Within LAK on r2SCAN geometries, an O atom (bonded to 1 In and 2 Ga; 3.95 Å from the defect) at interstitial H (charge +1; as a hydroxyl; nearest metals In at 2.8 Å, In at 2.8 Å, Ga at 2.8 Å, In at 2.9 Å and Ga at 2.9 Å) in amorphous InGaZnO4 of low density (4.75 g/cm³) (remark: such values missed their lab check; a learned potential made the glass) is found to have a quadrupole coupling C_Q of ¹⁷O of 4.22 MHz.